crystal, symmetry, case, theory, ΔE_ads of undissociated N2 (relaxed and computed with an ML potential) [eV]
NdMgNi2, Pmma, (001) facet, PET-MAD, -1.26
B2 ZrRu, -, (110) facet, PET-MAD, -1.52
ThRhSb2, P4/nmm, (101) surface, PET-MAD, -0.65
LiTi2Os3Si3, Amm2, (011) facet, PET-MAD, -1.38
YAgPb, P-62m, (11-21) surface, PET-MAD, -0.47
ZrTcP, P-62m, (11-21) facet, PET-MAD, -1.17
LaOsIrP2, P4/nmm, (112) facet, PET-MAD, -0.65
La2Rh2Pb, Cmmm, (010) facet, PET-MAD, -0.51
LaMgGa, P-62m, (11-21) facet, PET-MAD, -1.67